Computed values

| compound | symmetry | system | method | in-plane normal stress in the [21̄1̄0] direction at the highest stress (tensile positive, compressive negative) [GPa] | in-plane normal stress perpendicular to [21̄1̄0] at maximum stress (tension positive) [GPa] | minimum Si–N distance at maximum stress among atoms that are neighbors in the unstrained crystal [Å] | length of the longest original Si–N bond at the stress maximum [Å] |
|---|---|---|---|---|---|---|---|
| Si₃N₄ | P6₃/m | structure type: β-Si₃N₄, uniaxial loading ⊥ (0001), zero lateral strain | DFT (r2SCAN) | 16.4 | 16.4 | 1.73 | 2.04 |